tetragonal W<sub>2</sub>IrCo [P4/mmm, tetragonal], substitutional Cu impurity at the Co site, 1 in 8
functional: GGA-PBEsol
DOS near E<sub>F</sub> (about ±0.4 eV): 0.583 states/eV per atom

orthorhombic La<sub>2</sub>Co<sub>3</sub>RuGe<sub>4</sub> [C222, orthorhombic], substitutional Al impurity at the Co site (site 2 of 3), 1 in 9
functional: r²SCAN
DOS near E<sub>F</sub> (about ±0.4 eV): 0.555 states/eV per atom
spin polarisation in the vicinity of the Fermi level: -1.74 %
largest single-site spin moment (m<sub>max</sub>): 1.018 μ_B

B2 ruthenium aluminide [Pm-3m, cubic]
functional: optB88-vdW
DOS near E<sub>F</sub> (about ±0.4 eV): 0.757 states/eV per atom

L12 TaCo3 [Pm-3m], Au substituting for Co, 1 in 24
functional: GGA-PBEsol
DOS near E<sub>F</sub> (about ±0.4 eV): 1.027 states/eV per atom

tetragonal BaAgGa<sub>3</sub> [I4mm, tetragonal], neutral Ba vacancy, 25-atom cell
functional: SCAN+rVV10
DOS near E<sub>F</sub> (about ±0.4 eV): 0.426 states/eV per atom

orthorhombic Ta<sub>5</sub>Mo [Cmmm, orthorhombic]
functional: GGA-PBEsol
DOS near E<sub>F</sub> (about ±0.4 eV): 1.142 states/eV per atom

monoclinic LaTi<sub>2</sub>Zn<sub>9</sub> [C2/m, monoclinic]
functional: GGA-PBEsol
DOS near E<sub>F</sub> (about ±0.4 eV): 0.590 states/eV per atom
spin polarisation in the vicinity of the Fermi level: -11.24 %
largest single-site spin moment (m<sub>max</sub>): 0.870 μ_B

Sr3PtSn3 [P-1], Ge substituting for Sn (next to 1 Pt and 1 Sn), 1 in 12
functional: optB88-vdW
DOS near E<sub>F</sub> (about ±0.4 eV): 0.452 states/eV per atom

MgRhPdGa [F-43m]
functional: SCAN
DOS near E<sub>F</sub> (about ±0.4 eV): 0.375 states/eV per atom

tetragonal Co<sub>2</sub>Ge (dicobalt germanide) [P4/nmm, tetragonal], substitutional In impurity at the Ge site, 1 in 8
functional: HLE17
DOS near E<sub>F</sub> (about ±0.4 eV): 0.785 states/eV per atom
spin polarisation in the vicinity of the Fermi level: -53.73 %
total spin moment per cell: 18.43 μ_B
largest single-site spin moment (m<sub>max</sub>): 1.380 μ_B

orthorhombic ordered Si<sub>0.5</sub>Sn<sub>0.5</sub> [Fmmm, orthorhombic], neutral Sn vacancy, 32-atom cell
functional: r²SCAN
DOS near E<sub>F</sub> (about ±0.4 eV): 0.202 states/eV per atom

orthorhombic CuMnZrS<sub>4</sub> [Imma, orthorhombic], substitutional N impurity at the S site (next to 1 Cu, 1 Mn and 2 Zr), 1 in 16
functional: HSE
DOS near E<sub>F</sub> (about ±0.4 eV): 0.159 states/eV per atom
spin polarisation in the vicinity of the Fermi level: 96.86 %
total spin moment per cell: 15 μ_B
largest single-site spin moment (m<sub>max</sub>): 4.050 μ_B